First-principles data

Crystal & Case & Method & Remark & Result \\
\hline
low-cristobalite SiO$_{2}$(101) (single-silanol coverage: 4.9 nm⁻²) & band of the bend of OH bonded to Hf (mixed with the torsion of OH bonded to Si; one mode per cell) at the reacting site after the step Hf-O-H* + TiCl4 → Hf-O-TiCl3* + HCl (earlier: HfCl4 binds at O-H and loses Cl as HCl, then H2O replaces the grafted group's Cl with OH, releasing HCl (three times)), 1.6 nm² surface cell & r2SCAN+rVV10 & such values missed their lab check in r2SCAN+rVV10; the product may have lower forms & harm. freq. 465 cm-1; harmonic frequency with H replaced by D 357 cm-1 \\
subsurface interstitial B under the Si/Ti-terminated Ti5Si3(0001) surface & 2.1 B atoms/nm², most stable site up to 2.15 Å deep & rev-vdW-DF2 & this method missed its lab check on pure metals & ΔE$_{abs}$ for BH$_{3}$(g) → B(abs) + 3/2 H$_{2}$(g) (negative if exothermic) -2.63 eV; energy relative to the adsorbed state B* -2.21 eV \\
elementary step Hf(CH$_{3}$)$_{2}$* + H* → Hf(CH$_{3}$)* + CH$_{4}$* on HfSi(210) with Si termination (b < c < a setting) & - & RPBE//rev-vdW-DF2 & the saddle is only one stage's, and another may be higher; a lower minimum lies just before the saddle; DFT didn't follow the whole path & activation energy relative to the separately adsorbed reactants 0.94 eV \\
hydroxylated monoclinic HfO2(-111), with 2.3 terminal OH, 2.3 bridging OH and 2.3 H2O per nm² & surface Hf atom (bonded to 6 O, and to O of the adsorbate; 2.0 Å below the adsorbate-free surface's top heavy atom) beside intact adsorbed H2O, coverage 0.76 per nm² & HSE06 ΔSCF on r2SCAN+rVV10 geometries & its lab check passed, but had no case like this; its calibration, in a metal, may not carry over; less sure for a transition metal in a compound & E$_{B}$(Hf 4f7/2) (adsorbate-free surface E$_{vac}$ = 0, calibrated to one experimental line) 21.11 eV \\